DFT results

Compound  Space group  Case  Functional  Result
BaAu2Te2  I4/mmm  -  r2SCANh  computed direct band gap 0.997 eV
CdMgSSe  R3m  biaxial ε∥ = -1.5%, (0001) plane  r2SCAN+rVV10+SOC  computed band-gap energy 1.5 eV